Calculated properties

Cd3SeS2 (space group No. 36), (110) facet, film 6.3 angstroms in thickness
functional: PET-OMat-S (machine-learned potential)
E_surf: 0.30 J/m²

delafossite AgRhO2, (11-20) facet, film 9.3 angstroms in thickness
functional: MACE-MPA-0 (machine-learned potential)
E_surf: 1.07 J/m²

geversite (PtSb2), (001) facet, film 9.7 angstroms in thickness
functional: PET-MAD-S 1.6 (machine-learned potential)
E_surf: 0.91 J/m²

moganite (SiO2) (space group C2/c), (001) surface, 10.3 Å film
functional: LDA
E_surf: 2.45 J/m²
measured: SiO2 (amorphous): mean surface energy = 0.259 J/m² (296 K, surface in air, HF solution calorimetry)